Computed values

According to r2SCAN meta-GGA, LaPt2Ga (P63/mmc) has a density of states at the Fermi level of 0.43 per eV per atom.
At the r2SCAN meta-GGA level, Hf2PtAg3 (P4mm) shows a density of states at the Fermi level of 0.27 per eV per atom.
According to r2SCAN meta-GGA, cubic TaMo (Pm3̄m) has a density of states at the Fermi level of 0.57 per eV per atom.
According to r2SCAN meta-GGA, tetragonal Pt₉Ga₂Sn (P4/mmm) has a density of states at the Fermi level of 0.51 per eV per atom.
At the r2SCAN meta-GGA level, Ti2NiC (Cmcm) shows a density of states at the Fermi level of 0.42 per eV per atom.
According to r2SCAN meta-GGA, monoclinic Nb₂RuSi₂ (C2/m) has a density of states at the Fermi level of 0.39 per eV per atom.
According to r2SCAN meta-GGA, triclinic YbTe₃O₈ (P1̄) has a density of states at the Fermi level of 0.46 per eV per atom.
At the r2SCAN meta-GGA level, hexagonal Zr₆RuSn₂ (P6̄2m) shows a density of states at the Fermi level of 1.13 per eV per atom.
According to r2SCAN meta-GGA, Ca2GaSi3 (Imm2) has a density of states at the Fermi level of 0.30 per eV per atom.
At the r2SCAN meta-GGA level, hexagonal Hf₄InSnB₂ (P6̄m2) shows a density of states at the Fermi level of 0.39 per eV per atom.
At the r2SCAN meta-GGA level, orthorhombic Rh₂IrO₆ (Pnnm) shows a density of states at the Fermi level of 0.50 per eV per atom.
At the r2SCAN meta-GGA level, hexagonal LaPd₂ (P6/mmm) shows a density of states at the Fermi level of 0.53 per eV per atom.
According to r2SCAN meta-GGA, monoclinic Sc₅CO₅ (C2/m) has a density of states at the Fermi level of 0.18 per eV per atom.
At the r2SCAN meta-GGA level, Nb6Mo5Pt (Immm) shows a density of states at the Fermi level of 0.47 per eV per atom.
At the r2SCAN meta-GGA level, hexagonal Ti₂AgC (P6₃/mmc) shows a density of states at the Fermi level of 0.62 per eV per atom.
According to r2SCAN meta-GGA, monoclinic Y₂RhSi₂ (C2/m) has a density of states at the Fermi level of 0.40 per eV per atom.